formula & space group & theory & remark & formation energy from the elements [eV/atom] \\
\hline
FeNi4Zn2Sn & P4/mmm & HSE06 & not the ground state; doubtful: it includes the strain energy of another functional's geometry & -0.21 \\